Simulation summary

crystal, space group, system, theory, remark, substitution energy [eV]
infinite-layer CaCuO₂, -, "F-on-O substitution, 1 in 16", SevenNet-0 (machine-learned potential), -, -1.35
BaCuBi, P63/mmc, "Ge substituting for Bi, 1 in 8", r2SCAN, -, 0.71
O3 Si1 Sr1, Pm3̄m, "Se-on-O substitution, 1 in 24", r²SCAN+D3(BJ), -, 7.50
Rb2TiF5, P4/mmm, "Cl substituting for F (2-fold site), 1 in 20", GAM, doubtful: it includes the strain energy of another functional's geometry, 2.95